Calculated properties

compound  symmetry  case  theory  remark  result
Ni2Al3  P-3m1  free-standing 0.76 nm thick (10-10) film, 7 atomic layers, both faces Al-terminated, 300 K, current along [1-210]  RPBE on rescaled r2SCAN geometries  not checked against measurements  Sharvin conductance per unit width 4.50 G₀/nm; conductance per unit cross-section in the ballistic limit 0.450 ×10¹⁵ S/m²; Sharvin conductance per unit area relative to the bulk value 0.781; conductivity normalised by its bulk value at the same constant τ 0.614
silylated alpha-cristobalite SiO2 (101) surface, 2.4 O-SiMe3 and 2.4 OH per square nanometer  -  etch step (*O)Si(CH3)3 + HF(g) + NH3(g) → *OH + NH3(g) + SiF(CH3)3(g) (HF breaking the last Si-O back bond, with NH3 as the proton's relay), surface unit cell of 1.63 nm²  ωB97M-V//r2SCAN+rVV10 with a CCSD(T) cluster correction  not checked against measurements; a proton is already shared or passed in the adsorbed state  E_ads of both molecules together before reaction (negative if bound) -1.28 eV